DFT results

According to RPBE//rev-vdW-DF2, the dissociation of adsorbed MoO₂Br₂ into adsorbed MoO₂Br and Br on Mo/Si-terminated tetragonal MoSi₂(110) (remark: this method puts whole depositions too far uphill) has a reaction energy with each species adsorbed separately of -0.06 eV.

According to rev-vdW-DF2, the decomposition CHCHC* → CHC* + CH* on θ-CuAl₂(101) with Al/Cu termination (remark: not checked against measurements) has a reaction energy with each species adsorbed separately of 0.99 eV.

According to optB88-vdW//rev-vdW-DF2, Ti(CH₃)₂(ads) → Ti(CH₃)(ads) + CH₃(ads) on C54-TiSi₂(131), Si/Ti-terminated, Miller indices referred to axes a < b < c (remark: this method puts whole depositions too far uphill) has a reaction energy with each species adsorbed separately of 0.90 eV.

At the HSE06-D3(BJ)//r2SCAN+rVV10 level, the etch step *PH2 + *PH → *P + PH3(g) (PH3 forming from PH2 and a neighbouring PH; once the site has reacted with 3 HCl) on unpassivated GaP(110) surface (computational cell spanning 1.25 nm² in the surface plane) (remark: not checked against measurements; other bonds change too; the initial surface may have a lower form) shows a reaction energy (to the separated products, at the best site found) of 1.13 eV.

According to rev-vdW-DF2, *CH₂CHCHCH → *CH₂CHCCH + *H over Ir(100) (remark: not checked against measurements) has a reaction energy with each species adsorbed separately of -0.34 eV.

At the rev-vdW-DF2 level, the reaction Ni(tmeda)Cl* + AlH3Cl* → NiH(tmeda)Cl* + AlH2Cl* on Al-terminated NiAl(100) (tmeda: tetramethylethylenediamine) (remark: this method puts whole depositions too far uphill) shows a reaction energy with each species adsorbed separately of -0.10 eV.

At the rev-vdW-DF2 level, the CH₃OH* → CH₂OH* + H* step on an Ru(10-15) slab with 2.4 Me-amd per nm² already adsorbed (1.69 nm² cell, Me-amd: N,N'-dimethylacetamidinate) (remark: not checked against measurements) shows a reaction energy with each species adsorbed separately of -0.21 eV.

At the ωB97M-V//r2SCAN+rVV10 level, the ligand transfer O* + TaF5 → O-TaF4* + F*, which hands F to a top Mg atom (originally bonded to 5 O) on bare (100) facet of MgO (simulation cell with a 1.41 nm² cross-section parallel to the surface) (remark: not checked against measurements; a halogen has also taken the site of a surface O) shows a minimum ΔE_rxn over the sites sampled (separated reactants → product) of -3.98 eV.

At the PBE0-D3(BJ) on r2SCAN+rVV10 geometries level, the reaction C=C + HBr → C(Br)-CH of one molecule with one C=C bond in hydrogenated amorphous carbon (a-C:H) with 36% H (modelled as C96H54) (mean over 3 typical bonds) (remark: the same calculation in r2SCAN+rVV10 missed its lab check on reaction energies; the glass is a bond-switching model; many such bonds gave no path) shows an energy of the product minus that of the free molecule plus the empty glass of 1.12 eV.

According to r2SCAN+rVV10, the etch step (*Si)2(*SiCl)SiCl → the surface without it + SiCl2(g) (SiCl2 leaving, with its neighbour's Cl; doped with As; As in place of a subsurface Si, two bonds from the site) on dimerized Si(100)-(2×1) with one terminal Si-Cl bond per dimer atom (computational cell spanning 1.18 nm² in the surface plane) (remark: this method missed its lab check on desorption; a state is metallic, and so sensitive to the k-mesh; for the first to leave a perfect terrace; for very heavy doping, and the dopant's effect is uncertain by about 0.1 eV) has a reaction energy ΔE with the products at infinite separation of 4.97 eV.

At the rev-vdW-DF2 level, SiClCH₃(ads) → CH₃(ads) + SiCl(ads) on Mo₅Si₃(110) with Si termination (remark: not checked against measurements) shows a reaction energy with each species adsorbed separately of 0.30 eV.

At the r2SCAN+rVV10//rev-vdW-DF2 level, the reaction CH2CHCH* → CH2CCH* + H* on Al-terminated Ni2Al3(10-11) (remark: not checked against measurements) shows a reaction energy with each species adsorbed separately of -0.17 eV.

According to HSE06-D3(BJ)//r2SCAN+rVV10, the etch step (*O)2(*S)SiF + HF(g) + NH3(g) → (*O)(*S)SiF2 + *OH + NH3(g) (HF breaking the Si-O back bond, with NH3 as the proton's relay; S in place of one of the site's O neighbours) on hydroxylated α-cristobalite SiO₂(101) with 4.9 single silanols per nm² (simulation cell with a 1.63 nm² cross-section parallel to the surface) (remark: not checked against measurements; the product is barely a minimum) has a final-state energy before desorption, relative to the separated reactants of -0.37 eV.

At the PBE0-D3(BJ) on r2SCAN+rVV10 geometries level, the reaction Al-O + HCl → Al-Cl + H-O of one molecule with one Al-O bond in LaAlO₃ glass (for a representative 1.79 Å bond between the Al under attack (bound to 4 O) and the leaving-group O (bound to 2 Al and 1 La, at 93° and 126° to the bond)) (remark: the same calculation in r2SCAN+rVV10 missed its lab check on reaction energies; a learned potential made the glass; other bonds change too; the search is unsure in glasses with a metal; the molecule falls apart with no barrier; the attacked bond doesn't fully break) shows an energy of the product minus that of the free molecule plus the empty glass of 0.93 eV.

At the RPBE//rev-vdW-DF2 level, the reaction Al(C2H5)(Cp)* → Al(C2H5)* + (Cp)* on Al/Ru-terminated RuAl(110) (remark: this method puts whole depositions too far uphill; an adsorbate's ring lies on the surface, and has nearly left its metal) shows a reaction energy with each species adsorbed separately of -0.52 eV.

According to RPBE//r2SCAN+rVV10, the reaction AsH2* → AsH* + H* (decomposition of an adsorbed fragment; the group's H moves to a surface As atom that is three or more bonds from its site) at two bonded surface atoms (Al-AsH2 and As-H) on otherwise clean AlAs(110) surface (cell cross-section 1.36 nm² parallel to the surface) (remark: not checked against measurements) has a reaction energy ΔE of 0.95 eV.

At the rev-vdW-DF2//r2SCAN+rVV10 level, the reaction SiCl4 → SiCl3* + Cl* (dissociative adsorption) on adsorbate-free Ta(110) (cell cross-section 1.23 nm² parallel to the surface) (remark: not checked against measurements; other bonds change too) shows an E_rxn (product vs. separated reactants) of -6.49 eV.

At the optB88-vdW//rev-vdW-DF2 level, the reaction Ni(Me-amd)* → Ni* + Me-amd* on Ni/Si-terminated NiSi(010) (axes b < a < c) (Me-amd: N,N'-dimethylacetamidinate) (remark: this method puts whole depositions too far uphill) shows a reaction energy with each species adsorbed separately of -0.26 eV.

At the r2SCAN+rVV10//rev-vdW-DF2 level, N₂H₄* → NH₂NH* + H* on EtCp-precovered Mo(110) (2.3 EtCp/nm²) (1.75 nm² of surface per periodic cell) (remark: not checked against measurements) shows a reaction energy with each species adsorbed separately of -1.43 eV.

According to r2SCAN+rVV10//rev-vdW-DF2, *CH₂F₂ → *CHF₂ + *H over Rh(100) (remark: not checked against measurements) has a reaction energy with each species adsorbed separately of -0.48 eV.

According to PBE0-D3(BJ) on r2SCAN+rVV10 geometries, the reaction La-O + HBr → La-Br + H-O of one molecule with one La-O bond in La₂Si₂O₇ glass (one 2.4 Å bond, chosen for its low-lying saddle point, between the attacked La (bonded to 9 O) and the leaving O (bonded to 1 Si and 2 La, at 103° and 134° to the bond)) (remark: the same calculation in r2SCAN+rVV10 missed its lab check on reaction energies; a learned potential made the glass; other bonds change too; the search is unsure in glasses with a metal; the molecule falls apart with no barrier; the attacked bond doesn't fully break) has an energy of the product minus that of the free molecule plus the empty glass of -1.69 eV.

At the rev-vdW-DF2 level, *PtF₂ → *PtF + *F over Pt(111) (remark: this method puts whole depositions too far uphill) shows a reaction energy with each species adsorbed separately of -0.01 eV.

According to HSE06-D3(BJ)//r2SCAN+rVV10, the ligand transfer Cl* + Zn(CH3)2 → CH3* + ZnCl(CH3), which hands CH3 to a top Hf atom (originally bonded to 4 O and 3 Cl) on Cl-covered monoclinic HfO₂(-111), 9.2 Cl atoms/nm² (simulation cell with a 1.31 nm² cross-section parallel to the surface) (remark: not checked against measurements; a far lower form of the product probably exists; includes the strain of a crowded layer; the product has a lower form) has an E_rxn, isolated reactants to isolated products of 1.44 eV and an E_des of the gaseous product of 1.05 eV.

According to rev-vdW-DF2//r2SCAN+rVV10, the reaction N-SiH2(NEt2)* + NH2 → N-SiH(NH2)(NEt2)* + H (ligand's substitution by a radical; following N-H* + SiH2(NEt2)2 → N-SiH2(NEt2)* + HNEt2; the grafted Si is bonded to one NH of the surface) on β-Si₃N₄(0001) surface with 6.0 NH₂/nm² and 6.0 NH/nm² (cell cross-section 1.50 nm² parallel to the surface) (remark: not checked against measurements) has an energy of reaction between isolated reactants and isolated products of -0.69 eV, a product-complex energy relative to the separated reactants (products adsorbed, not yet desorbed) of -0.90 eV and a product desorption energy of 0.21 eV.